CrVO4-type FeVO4 was studied in vdW-DF-cx (remark: not the ground state; doubtful: the moment doesn't fit the electron count, so bands are partly filled on this k-mesh), where its calculated energy gap between occupied and unoccupied states equals 0.000 eV.
Hg6Se5Te (P3m1) was studied in HSE06, where its calculated energy gap between occupied and unoccupied states equals 0.000 eV.
Within PBEsol, a substitutional O impurity at the F site in monoclinic CrF2 (P21/c, no. 14) (under -1.2% of biaxial strain in the (100) plane, 6.25% O) is found to have a calculated energy gap between occupied and unoccupied states of 0.131 eV.
Within HSE06, WMoS2Te2 (P-6m2) is found to have a calculated energy gap between occupied and unoccupied states of 0.000 eV.
A substitutional Cu impurity at the Ru site in FeSi-type RuSi (1 in 32) was studied in PBEsol, where its calculated energy gap between occupied and unoccupied states equals 0.000 eV.
cubic Mg4SnPbO8 (F-43m, no. 216) was studied in HSE06@PBE, where its calculated energy gap between occupied and unoccupied states equals 2.448 eV.
A substitutional Mo impurity at the Nb site in monoclinic YNbO4 (P2/c, no. 13) (1 in 4) was studied in PBE0@PBE, where its calculated energy gap between occupied and unoccupied states equals 2.547 eV, its total spin magnetic moment of the cell equals 1 Bohr magnetons and its highest spin moment of any atom equals 0.756 Bohr magnetons.
Within WC, monoclinic SnGeSi14 (Cm, no. 8) is found to have a calculated energy gap between occupied and unoccupied states of 0.028 eV.
A substitutional N impurity at the O site (site 1 of 3) in orthorhombic Ta2O5 (Cmmm, no. 65) (10% N) was studied in PBE0@PBE, where its calculated energy gap between occupied and unoccupied states equals 2.348 eV, its total spin magnetic moment of the cell equals 1 Bohr magnetons and its highest spin moment of any atom equals 0.272 Bohr magnetons.
A neutral Se-on-Te antisite (site 1 of 3) in triclinic Sb4SeTe5 (P-1, no. 2) (30-atom cell) was studied in rev-vdW-DF2, where its calculated energy gap between occupied and unoccupied states equals 0.058 eV.
A substitutional Si impurity at the P site in tetragonal ZnGeP2 (P-4m2, no. 115) (1 in 16) was studied in PW91, where its calculated energy gap between occupied and unoccupied states equals 0.000 eV.
Within PBEsol+D3, a substitutional Al impurity at the Hg site in trigonal CdHgTe2 (P3m1, no. 156) (1 in 9) is found to have a calculated energy gap between occupied and unoccupied states of 0.000 eV.
A substitutional Sb impurity at the Sn site (next to 3 S and 3 Se) in rhombohedral Sn4S5Se3 (R3m, no. 160) (12.5% Sb) was studied in rVV10, where its calculated energy gap between occupied and unoccupied states equals 0.000 eV.
Within HSE06, a substitutional Ni impurity at the Cd site (site 2 of 3) in monoclinic Mg2ZnCd3O6 (Cm, no. 8) (1 in 6) is found to have a calculated energy gap between occupied and unoccupied states of 1.652 eV, a total spin magnetic moment of the cell of 2 Bohr magnetons and a highest spin moment of any atom of 1.636 Bohr magnetons.
AlBSb2 (P-4m2) was studied in SCAN, where its calculated energy gap between occupied and unoccupied states equals 0.060 eV.
A substitutional As impurity at the Te site (site 2 of 3) in trigonal WMoSeTe3 (P3m1, no. 156) (16.7% As) was studied in PBE, where its calculated energy gap between occupied and unoccupied states equals 0.000 eV.